CdAuSrGe₂ (I-4m2); GGA-PBEsol; DOS within ~0.2 eV of E_F 0.230 states/eV per atom
TiRhAuSn (F-43m), on the lattice of TiRhCuSn; HSE06; DOS within ~0.2 eV of E_F 0.453 states/eV per atom; average band velocity magnitude at E_F 4.385 10⁵ m/s